| formula | symmetry | case | theory | remark | result |
|---|---|---|---|---|---|
| W3SnS4Se4 | Pm | P substituting for S (site 1 of 4), 1 in 8 | rVV10 | - | substitutional energy 1.52 eV |
| RaCrS₂ | - | thin film exposing the (001) face, approximately 9 Å thick, indexed in the unit cell of the ordered structure | r²SCAN | - | magnetic moment per atom 1.00 Bohr magnetons per atom |
| ZrTiTe₃ | P2₁/m, No. 11 | (010) slab, film 9.5 angstroms in thickness | r²SCAN | - | average nearest-neighbour interatomic distance 2.722 angstrom; slab thickness between the outermost nuclei 8.583 angstrom; shortest interatomic contact 2.576 angstrom |
| monoclinic TbHO₂ | - | - | HSEsol | - | computed band-gap energy 4.19 eV |
| K₃B₆O₁₀Cl | R3m, No. 160 | neutral V_B center (3-fold site), 60 atoms/cell | HSE | - | mean outward NN displacement Δr around the defect -0.087 angstrom; greatest distance moved by any host atom 0.480 angstrom |
| Ge₂BiSb₃Te₈ | Pm, No. 6 | ultrathin sheet, 1L | rev-vdW-DF2 | doubtful | EA 4.98 eV |
| Ta₂CoAl₃ | P6₃/mmc, No. 194 | neutral Oᵢ center, 36 atoms/cell | HSE03 | - | mean density of states in a window of roughly ±0.4 eV centred on EF 0.482 states/eV per atom |
| AlBrI₂ | Cm, No. 8 | neutral V_Al center, 36-atom simulation cell, with respect to the elemental phases | r²SCAN+D3(BJ) | - | defect formation enthalpy ΔHf 4.40 eV |
| Pd₆SiSb₂ | P-62m, No. 189 | (10-10) slab, film 12.1 angstroms in thickness | GGA-PBEsol | - | WF 4.66 eV |
| RbPO3 | P21/c | K substituting for Rb, 1 in 8 | HSE | - | computed maximum gap around the Fermi energy 7.002 eV; computed E_LUMO − E_HOMO 7.002 eV |
| ZnWO4 | P21/c | (001) surface, 5.1 Å film | SevenNet-0 (machine-learned potential) | - | surface energy 0.72 J m-2 |
| Rb2GeClBr3 | Immm | neutral Cl vacancy, 35-atom cell | HSE | - | total magnetic moment per cell 1 Bohr magnetons; largest local spin magnetic moment μ_spin 0.135 Bohr magnetons |
| Ca4Pt3Ag | R-3m | - | MACE-MPA-0 (machine-learned potential) | - | isotropic shear modulus μ (Hill approximation) 24.62 GPa; Young's modulus (Voigt–Reuss–Hill average) 65.27 GPa; single-crystal elastic constant C11 97.58 GPa; single-crystal elastic constant C12 47.80 GPa; single-crystal elastic constant C13 40.18 GPa; single-crystal elastic constant C33 109.9 GPa |
| Y8Pt3PSe4 | R-3m | neutral Pt interstitial, 32-atom cell | HSE | - | mean density of states in a window of roughly ±0.4 eV centred on EF 0.475 states/eV per atom |
| Al | - | - | GGA-PBEsol | - | mean density of states in a window of roughly ±0.4 eV centred on EF 0.392 states/eV per atom |
| Y6CoCu5 | Immm | (001) surface, 21.6 Å film | HSE | - | WF 3.19 eV |